We ran LDA on Bi6Sb3AsSe4 [P1] (remark: doubtful: it includes the strain energy of another functional's geometry) and found that its ΔE_mix vs. C2/m Bi3Sb2Se2 and C2/m Bi3As2Se2 is 3.595 meV atom⁻¹.